Calculated properties

Ba₃ThZr₂O₉ (space group P-3m1, no. 164)
functional: r2SCAN
E above hull: 48 meV atom⁻¹
atomization energy per atom: 6.84 eV atom⁻¹
crystal density: 6.63 g/cm3
formation energy with SOC: -3.570 eV atom⁻¹

YPt4Au (space group F-43m)
functional: r2SCAN
CIE L*: 79
a* coordinate in CIELAB color space: -4
b* (CIELAB color): -3
CIELAB chroma C*: 5

Pu(TeO₃)₂ (space group P2₁/c, no. 14)
functional: r2SCAN
elastic stiffness constant C44: 34.5 GPa
elastic stiffness constant C55: 25.7 GPa
elastic stiffness constant C66: 24.9 GPa
elastic stiffness constant C15: 3.6 GPa
elastic stiffness constant C25: 3.7 GPa
elastic stiffness constant C35: -0.7 GPa

Cs3Au3As2 (space group R-3m)
functional: r²SCAN+rVV10
hole effective mass mh* in the (001) plane: 0.99 m_0
effective mass of holes in the c direction: 0.72 m_0

HfTi5Ga6 (space group Immm)
functional: r2SCAN
volume: 16 Å³ per atom

Zr₂TiNi₂Pd₂As₄ (space group Pm, no. 6)
functional: r2SCAN
orbital-resolved DOS at EF for Zr 4d (eV⁻¹ per Zr atom): 0.17
orbital-resolved DOS at EF for Ti 3d (eV⁻¹ per Ti atom): 0.27
orbital-resolved DOS at EF for Ni 3d (eV⁻¹ per Ni atom): 0.14
orbital-resolved DOS at EF for Pd 4d (eV⁻¹ per Pd atom): 0.060
orbital-resolved DOS at EF for As 4s (eV⁻¹ per As atom): 0.003
orbital-resolved DOS at EF for As 4p (eV⁻¹ per As atom): 0.061

Sr₂CuRhO₅ (space group Cmc2₁, no. 36)
functional: r²SCAN+U
⟨q_Bader⟩(Sr): 1.60 e
⟨q_Bader⟩(Cu): 1.07 e
⟨q_Bader⟩(Rh): 1.48 e
⟨q_Bader⟩(O): -1.15 e

BiAuF8 (space group P21/m)
functional: r²SCAN with spin–orbit coupling
spin-splitting energy ΔE (VB): 0.00 meV
spin-splitting parameter α of the valence band: 0.00 eV Å
CB spin splitting: 0.00 meV
SOC-induced spin-splitting parameter α (conduction band): 0.00 eV Å